rVV10 gives InAlGa2TeSe3 [Cm] a compression modulus of 27 GPa.